DFT results

Q: What does DFT-r2SCAN give for Ca2CuZn4Ga3 [P-4m2, tetragonal]?
A: The ε1 at 633 nm is -6.8 and the imaginary permittivity ε″ at 633 nm is 13.

Task: estimate the DFT-r2SCAN result for Pd6In2H [Fm-3m, cubic].
Answer: ε″ (interband, 3 eV) 9.7 and ε″ (interband, 5 eV) 4.9